With r2SCAN+rVV10, we obtain for Cd12Zn3SiSe16 (I-43m) a mass density of 5.40 g/cm³, a decomposition energy ΔE_d (compound minus competing phases) of 72 meV/atom and a cohesive energy of 2.81 eV atom⁻¹. Calculations on Rh15VY16 (Fm-3m, No. 225) with r²SCAN yield a mass density of 7.78 g/cm³, a decomposition energy ΔE_d (compound minus competing phases) of 20 meV/atom, a cohesive energy of 5.56 eV atom⁻¹ and a N(E_F) of 0.38 per eV per atom. Calculations on W3Nb (Fm-3m, No. 225) with r²SCAN yield a mass density of 16.40 g/cm³, a decomposition energy ΔE_d (compound minus competing phases) of -7 meV/atom, a cohesive energy of 7.65 eV atom⁻¹ and a N(E_F) of 0.42 per eV per atom. With r2SCAN+rVV10, we obtain for BeK2GeTe4 (I-42m, No. 121) a mass density of 4.60 g/cm³, a decomposition energy ΔE_d (compound minus competing phases) of 13 meV/atom and a cohesive energy of 3.15 eV atom⁻¹. Calculations on Bi3Pt2Sb (P21, No. 4) with r²SCAN yield a mass density of 12.53 g/cm³, a decomposition energy ΔE_d (compound minus competing phases) of 16 meV/atom, a cohesive energy of 3.76 eV atom⁻¹ and a N(E_F) of 0.25 per eV per atom. With r2SCAN+rVV10, we obtain for InPd2La2 (P4/mbm, No. 127) a mass density of 8.23 g/cm³, a decomposition energy ΔE_d (compound minus competing phases) of -26 meV/atom, a cohesive energy of 4.88 eV atom⁻¹ and a N(E_F) of 0.61 per eV per atom. With r2SCAN+rVV10, we obtain for Na2ZnGeO4 (Pc) a mass density of 3.94 g/cm³, a decomposition energy ΔE_d (compound minus competing phases) of -18 meV/atom and a cohesive energy of 4.34 eV atom⁻¹. Calculations on Nb5Te2 (I4/mmm, No. 139) with r2SCAN+rVV10 yield a mass density of 8.09 g/cm³, a decomposition energy ΔE_d (compound minus competing phases) of 19 meV/atom, a cohesive energy of 5.83 eV atom⁻¹ and a N(E_F) of 0.89 per eV per atom.